## CH$_{3}$C(O)NCH$_{2}$(ads) on Rh(111)
r²SCAN+rVV10//rev-vdW-DF2 results
remark: the same calculation in rev-vdW-DF2 missed its lab check on binding energies; the slab's lower magnetic state isn't used
G$_{ads}$ (harmonic), 10 Pa, 200 °C: -1.37 eV
G$_{ads}$ (harmonic), 10 Pa, 300 °C: -1.07 eV
G$_{ads}$ (harmonic), 10 Pa, 400 °C: -0.77 eV